Within GGA-PBEsol, C diffusion along the coherent interface of Rh(111) with Ru(0001) (1:1 surface cells in registry, relative rotation 0°, ruthenium strained by -0.6% and -0.6%) (remark: the same calculation in r2SCAN missed its lab check; an idealized interface) is found to have an excess energy of C on a substitutional site over the most favorable C configuration there of 1.57 eV and an interstitial C energy relative to the most stable C site there of 0.00 eV.

The reaction Si-CH3 + HBr → Si-Br + CH4 of one molecule with one Si-CH3 bond in organosilica glass (SiCOH) with equimolar CH3 and Si (model composition Si<sub>22</sub>C<sub>22</sub>O<sub>33</sub>H<sub>66</sub>) (typical bond of 1.84 Å, Si under attack with bonds to O at 1.62, 1.63, 1.63 Å and to C at 1.84 Å, leaving C bonded to 3 H and 1 Si, making 111°, 111° and 111° with the bond) was studied in PBE0-D3(BJ) on r2SCAN+rVV10 geometries (remark: the same calculation in r2SCAN+rVV10 missed its lab check on reaction energies; the glass is a bond-switching model), where its net reaction energy (zero at infinitely separated molecule and glass, byproduct evolved as free gas, exothermic negative) equals -1.01 eV.

A suspended (11-20)-oriented film, 0.21 nm in thickness, of Al<sub>3</sub>Ir (P6<sub>3</sub>/mmc) (thickness of 1 atomic plane) was studied in PBEsol on rescaled r2SCAN geometries (remark: partly reconstructed from the ideal cut), where its g(E<sub>F</sub>), electronic density of states per atom at the Fermi level equals 0.722 states/(eV atom).

A substitutional germanium dopant adjacent to a substitutional boron dopant in cubic diamond (C) (minimum-energy configuration at every charge state) was studied in DD-r2SCAN, where its relaxation volume (charge state +1, electron reservoir at the VBM) equals 11.9 Å3, its relaxation volume in charge state +1 with the Fermi level at the conduction band minimum equals 12.7 Å3, its ∂E^f/∂ε<sub>biax</sub>, (001) plane, tensile ε > 0, q = +1, E<sub>F</sub> = VBM equals -620 meV/%, its dE_f/dε for uniaxial stress ∥ [110] (ε > 0 in tension, q = +1, E<sub>F</sub> = E<sub>VBM</sub>, min. over orientations) equals -373 meV/% and its maximum strain derivative of the defect formation energy over orientations, uniaxial tension along [110], charge state +1, Fermi level at the VBM equals -241 meV/%.

An O atom (bonded to 1 Zn at 1.92 Å and 2 In at 2.03 to 2.12 Å; 2.9 Å from the defect's centre; 5.9 Å into the amorphous In3GaZn2O8 from the interface) at an O vacancy with added N (charge +1; 7.0 Å into the amorphous In3GaZn2O8 from the interface) in a stack of a-Al<sub>2</sub>O<sub>3</sub>/a-In<sub>3</sub>GaZn<sub>2</sub>O<sub>8</sub> stack was studied in HSE06 ΔSCF (remark: atoms' shifts narrowly missed their lab check; one small model of the interface; includes a wider rearrangement of the stack), where its defect-induced shift in the O 1s binding energy of the same atom equals 0.07 eV.

Within TASK on r2SCAN geometries, SnO2 (P42/mnm) with V on 4.17% of the Sn sites (1.1×10²¹ cm⁻³) (periodic array of neutral dopants, at the undoped r2SCAN lattice, no spin-orbit coupling) (remark: not checked against measurements) is found to have a theoretical lowest majority-spin in-gap impurity band centre, E − E<sub>VBM</sub> of 1.20 eV, a theoretical bottom of the lowest majority-spin impurity band in the gap, above the valence band edge of 1.19 eV, a theoretical maximum energy of the lowest majority-spin defect band in the gap above the valence band edge of 1.20 eV, an occupation of the lowest majority-spin impurity-derived band between the VBM and CBM of 100 %, a V weight of the lowest majority-spin impurity band in the band gap of 84 % and a projection onto V's neighbours of the lowest-lying spin-majority in-gap impurity band of 6 %.

Within HSE06 on r2SCAN geometries, an O atom (bonded to 3 Ga; 2.72 Å from the defect) at an O vacancy with one H 2.3 Å away (charge -1; as H on metal; the missing O was bonded to 3 Ga; the metals nearest to the vacant site are Ga at 1.0 Å, Ga at 1.7 Å, Ga at 3.0 Å, Ga at 3.5 Å and Ga at 3.6 Å) in Ga<sub>2</sub>O<sub>3</sub> in the amorphous phase (remark: such values missed their lab check; a learned potential made the glass; metals trap two of the electrons; includes a lasting rearrangement of the glass) is found to have an electric quadrupole coupling constant C_Q of the O-17 nucleus of 6.00 MHz.

Within RPBE//r2SCAN+rVV10, the reaction Hf(N2H4)* + 4 F* → Hf vacancy + HfF4(N2H4)(g) at a top Hf atom (originally bonded to 6 F) on (100) surface of HfF<sub>4</sub> (1.52 nm² surface cell) (remark: not checked against measurements) is found to have an etch product desorption energy of 0.81 eV.

A suspended (0001)-oriented film, 1.19 nm in thickness, of Co (P6<sub>3</sub>/mmc) (6 layers of atoms, upper face decorated with ordered fluorine adatoms (9.6 nm⁻²), J ∥ [11-20], T = 300 K) was studied in r2SCAN on rescaled PBEsol geometries (remark: not checked against measurements; for the clean film: a lower magnetic state may have been missed), where its ballistic conductance normalised by that of the bare film for the same transport direction equals 0.809.

the pre-reaction complex of the gas-phase protolysis WO(NH<sub>2</sub>)<sub>2</sub>F<sub>2</sub> + NH<sub>3</sub> → WO(NH<sub>2</sub>)<sub>3</sub>F + HF (singlet state) was studied in ωB97X-D3(BJ), where its distance between the W and F atoms whose bond is broken in the reaction equals 1.92 Å, its Mayer bond order of the W–F bond broken in the reaction equals 0.85, its distance between the H and N atoms whose bond is broken in the reaction equals 1.02 Å, its Mayer bond order of the H–N bond broken in the reaction equals 0.96, its W–N separation for the bond created by the reaction equals 2.31 Å and its Mayer bond order of the W–N bond formed in the reaction equals 0.42.

A missing nitrogen atom adjacent to indium at the gallium position in wurtzite GaN (minimum-energy configuration at every charge state) was studied in r2SCAN meta-GGA (remark: not checked against measurements), where its Ω<sub>rel</sub> at q = 0 equals 4.4 Å3, its slope of the defect formation energy versus biaxial strain in the (001) plane (tensile positive) for charge state 0 equals -1 meV/%, its lowest slope of formation energy vs. tensile strain among defect orientations, uniaxial stress along [100], charge 0 equals -6 meV/% and its highest slope of formation energy vs. tensile strain among defect orientations, uniaxial stress along [100], charge 0 equals 10 meV/%.

gaseous ZnCl(OSiH3) (name: chloro(siloxo)zinc) was studied in binary-encounter-Bethe (BEB) theory on G0W0 levels//ωB97X-D3(BJ) (remark: not checked against measurements), where its total ionization cross section at an incident electron energy of 12 eV equals 0.102 Å², its total ionization cross section at an incident electron energy of 15 eV equals 1.41 Å², its total ionization cross section at an incident electron energy of 20 eV equals 3.96 Å², its total ionization cross section at an incident electron energy of 30 eV equals 7.57 Å², its total ionization cross section at an incident electron energy of 50 eV equals 10.6 Å² and its total ionization cross section at an incident electron energy of 70 eV equals 11.4 Å².